Computed values

According to LAK on r2SCAN geometries, an O atom (bonded to 1 In and 3 Zn; to 4 Zn without the defect; 3.84 Å from the defect) at interstitial H (charge +1; as a hydroxyl; nearest metals Zn at 2.5 Å, Zn at 2.5 Å, In at 2.7 Å, Ga at 2.9 Å and Zn at 3.0 Å) in amorphous multicomponent oxide with In, Ga and Zn cations in a mole ratio of 1:3:6 (remark: such values missed their lab check; a learned potential made the glass; the structure isn't a minimum in HSE06) has a ¹⁷O QCC (C_Q) of 2.23 MHz. At the r2SCAN+rVV10 level, one Li atom on free-standing monolayer 1H-MoTe2 with O in place of one Te of the upper face (where it lands from above, in a periodic sheet of 63 atoms) shows a highest occupied molecular orbital (HOMO) energy with respect to the vacuum on the atom's side of the sheet of -4.15 eV and a lowest unoccupied eigenvalue aligned to the electrostatic vacuum potential on the atom's side of -3.74 eV. According to rev-vdW-DF2//r2SCAN+rVV10, initially bare RuAl(110), after adsorbing 4.0 I per nm² (1.00 nm² cell) (remark: r2SCAN+rVV10 missed its lab check on level shifts; r2SCAN+rVV10's magnetism here may be an artefact) has a work function Φ of 4.68 eV and a ΔΦ relative to the unmodified surface of -0.24 eV. At the r2SCAN + transition-state theory level, interstitial hydrogen in amorphous indium gallium oxide (In:Ga = 1:5) (number of atoms: 180, sample index: 8) (remark: a learned potential made the glass; the activation energy is too high, to judge by measurements) shows a log₁₀(D / cm² s⁻¹) at 100 °C for E_F = E_CBM, including trapping at q = -1 of -18.6, a log₁₀(D / cm² s⁻¹) at 200 °C for E_F = E_CBM, including trapping at q = -1 of -14.9, a log₁₀(D / cm² s⁻¹) at 300 °C for E_F = E_CBM, including trapping at q = -1 of -12.4 and a log₁₀(D / cm² s⁻¹) at 400 °C for E_F = E_CBM, including trapping at q = -1 of -10.8.